{"compound": "SbTaS2Se2", "space_group": "P-6m2, #187", "method": "PBE+D3(BJ)", "density of states within about 0.2 eV of the Fermi level [states/eV per atom]": 0.599}
{"compound": "Mn6GaBi", "space_group": "P-6m2, #187", "method": "GGA-PBE", "density of states within about 0.2 eV of the Fermi level [states/eV per atom]": 0.904, "spin polarisation near the Fermi level [%]": -3.02, "largest spin moment on one atom [μB]": 1.922}
{"compound": "BaSrIrO4", "space_group": "I4mm, #107", "system": "under biaxial strain of +2.4% in the (001) plane", "method": "vdW-DF-C09", "density of states within about 0.2 eV of the Fermi level [states/eV per atom]": 0.588}
{"compound": "copper(II) selenide", "space_group": "P63mc, #186", "method": "GGA-PBE", "density of states within about 0.2 eV of the Fermi level [states/eV per atom]": 0.805, "mean Fermi velocity [10⁵ m/s]": 4.462, "energy relative to the P63/mmc structure [meV/atom]": 15.83}